Task: estimate the SCAN result for a (001)-oriented surface of tetragonal MgC2 (I4/mmm, tetragonal) (8.4 Å film).
Answer: electron affinity (EA) 4.12 eV

Q: What does PBE+D3(BJ) give for a two-dimensional (2D) nanosheet of rhombohedral BiSbTe3 (R3m, rhombohedral) (1 layer)?
A: The electron affinity (EA) is 4.23 eV.

Task: estimate the PBE result for the (010) surface of Cd3SeTe2 (Imm2) (20.6 Å film).
Answer: electron affinity (EA) 4.46 eV

Q: What does revPBE+D3(BJ) give for a (010)-oriented surface of monoclinic Sr2CN2Cl2 (C2/m, monoclinic) (6.3 Å film)?
A: The electron affinity (EA) is 1.41 eV.

Q: What does PBE give for a (11-20)-oriented surface of trigonal Rb4IrAuC4 (P-3m1, trigonal) (8.3 Å film)?
A: The electron affinity (EA) is 1.96 eV.

Q: What does r2SCAN give for a (101)-oriented surface of tetragonal Bi2O2Se (I4/mmm, tetragonal) (11.1 Å film)?
A: The electron affinity (EA) is 2.99 eV.

Q: What does vdW-DF give for a two-dimensional (2D) nanosheet of rhombohedral ordered In0.5Ga0.5S (R3m, rhombohedral) (2 layers) (remark: doubtful)?
A: The electron affinity (EA) is 4.78 eV.

Task: estimate the PBE result for a two-dimensional (2D) nanosheet of orthorhombic Pb3SnO4 (Pmm2, orthorhombic) (2 layers) (remark: doubtful).
Answer: electron affinity (EA) 3.23 eV

As measured, PbS (Fm-3m) has an electron affinity of 4.6 eV (300 K).
Q: What does LAK give for a (001)-oriented surface of B1 PbS (11.8 Å film)?
A: The electron affinity (EA) is 2.67 eV.

Experimentally, Sb2Se3 (Pnma) has an electron affinity of 4.15 eV.
Task: estimate the PBE0@PBE result for a two-dimensional (2D) nanosheet of antimonselite (Sb2Se3) (1 layer).
Answer: electron affinity (EA) 3.88 eV

Q: What does PBE give for the (010) surface of LaYO3 (P21/m) (5.7 Å film)?
A: The electron affinity (EA) is 1.37 eV.

Q: What does vdW-DF-cx give for a sheet of LaI3 (R-3) (1 layer)?
A: The electron affinity (EA) is 3.77 eV.